First-principles data

At the rev-vdW-DF2//r2SCAN+rVV10 level, the etch step *Ru + *F → RuF(g) (the Ru is an adatom, and takes F from the terrace) on Ru(0001) with a terrace F density of 1.0 per nm² (surface area of 1.01 nm² per cell) (remark: not checked against measurements; its electronic state is in doubt) shows a ΔE to the adsorbed final state, prior to desorption of 0.16 eV and a ΔE_reaction (product adsorbed, most stable form found) of -0.76 eV. At the rev-vdW-DF2 level, the decomposition of surface-bound BH2Cl to surface-bound BH2 and chlorine adatom on Mo(321) (remark: not checked against measurements) shows a reaction energy E_rxn, non-interacting separate adsorbates of -1.55 eV.